Calculated properties

When In2AsP (Pna21) is calculated with r²SCAN, the E_form is -0.38 eV per atom.

When BaSc6Se9 (No. 189) is calculated with r²SCAN, the E_form is -2.00 eV per atom.

When CaNdRu2Al2B (I4mm) is calculated with r²SCAN, the E_form is -0.54 eV per atom.

When ullmannite-type BiIrS is calculated with r²SCAN, the E_form is -0.34 eV per atom.

When Ca2RuO6 (No. 136) is calculated with r²SCAN, the E_form is -1.76 eV per atom.

We ran r²SCAN+rVV10 on Na3VSe4 (No. 33) and found that its E_form is -1.06 eV per atom.

We ran r²SCAN on Sn3GeMo4O16 (Pm) and found that its E_form is -1.86 eV per atom.

When Hf2O(AsO4)2 (No. 64) is calculated with r²SCAN, the E_form is -2.48 eV per atom.

When LiCuAl2Se4 (I-4) is calculated with r²SCAN+rVV10, the E_form is -0.99 eV per atom.

When Sc8InSe6S6 (Pm) is calculated with r²SCAN, the E_form is -1.95 eV per atom.

When NaCuMgTe2 (No. 156) is calculated with r²SCAN, the E_form is -0.78 eV per atom.

When Cu14B14PoSe13S14 (No. 1) is calculated with r²SCANh, the E_form is -0.32 eV per atom.

When cubic SrSnO3 (Pm-3m) is calculated with r²SCAN, the E_form is -2.45 eV per atom.

We ran r²SCAN on Sc2Co2NiSi (No. 63) and found that its E_form is -0.58 eV per atom.

When Li6CdGe3Te2Se4S4 (No. 1) is calculated with r²SCAN, the E_form is -0.87 eV per atom.

We ran r²SCAN on Tl2Mg2S3 (No. 166) and found that its E_form is -1.12 eV per atom.

We ran r²SCAN on VMo2C2 (Cmcm) and found that its E_form is -0.23 eV per atom.

When KSrHfTaN4 (P2/m) is calculated with r²SCAN, the E_form is -1.30 eV per atom.

Experimentally, Ag2S (acanthite, P21/c) has a formation enthalpy of -32 kJ/mol (298.15 K). We ran r²SCAN on disilver sulfide (No. 63) and found that its E_form is -0.12 eV per atom.

We ran r²SCAN+U+rVV10 on CuCrO4 (Imma) and found that its E_form is -1.30 eV per atom.

We ran r²SCAN on Hf2W2AlC3 (No. 194) and found that its E_form is -0.55 eV per atom.

When KLaSiO4 (No. 62) is calculated with r²SCAN, the E_form is -3.19 eV per atom.

When CrTiMoO8 (No. 11) is calculated with r²SCAN+rVV10, the E_form is -2.28 eV per atom.

When Ce2Ho3Pa3O16 (No. 229) is calculated with HSE, the E_form is -3.78 eV per atom.

When MnNb3O6 (C2/m) is calculated with r²SCAN, the E_form is -2.52 eV per atom.

We ran r²SCAN on CaIr2As2 (No. 154) and found that its E_form is -0.68 eV per atom.

We ran r²SCAN on CsCu6O8 (No. 65) and found that its E_form is -0.81 eV per atom.

We ran r²SCAN on ThCr4C4 (No. 87) and found that its E_form is -0.15 eV per atom.

When Sn2SiSe4 (P212121) is calculated with r²SCAN+rVV10, the E_form is -0.46 eV per atom.

When BeSc2Se4 (No. 227) is calculated with r²SCAN, the E_form is -1.61 eV per atom.

We ran r²SCAN+rVV10 on Zn3SbTe2 (No. 44) and found that its E_form is -0.29 eV per atom.

When BaCu2O4 (No. 127) is calculated with r²SCAN+U, the E_form is -1.36 eV per atom.